Within rev-vdW-DF2//r2SCAN+rVV10, the reaction SiH2CH3* → SiH* + CH4(g) (elimination from an adsorbed fragment; the group's CH3 leaves with one of its own H atoms) at the two atoms of one dimer (Si-SiH2CH3 and Si-H) on otherwise H-covered Si(001)-2×1 (2.36 nm² cell) (remark: not checked against measurements) is found to have an E_act of 2.58 eV and an E_a,rev (from adsorbed products) of 1.06 eV.